Computed values

Crystal; Space group; Functional; Result
monoclinic NpPO4; P2_1/c; r²SCAN; "E_above_hull 0.0 meV/atom; energy of cohesion 6.29 eV per atom; mass per unit volume 7.34 g/cc; formation energy with SOC -3.066 eV per atom"
Eu2Mn(BO3)2; C2/m; r2SCAN+U shifted to the HSE06 gap; "long-wavelength index of refraction 1.94; clamped-ion dielectric permittivity ε(∞) 3.78; index of refraction at 589 nm 2.06; optical anisotropy Δn in the long-wavelength limit 0.102; Δn(589 nm) 0.135; direct absorption onset at α = 1 μm⁻¹ 2.42 eV"